Simulation summary

Calculations on CsAgRuBr5Cl [P1] with HSE06 (remark: doubtful: it includes the strain energy of another functional's geometry) yield a mixing enthalpy with respect to P312 CsAgRuCl6 and P312 CsAgRuBr6 of -26.79 meV/atom.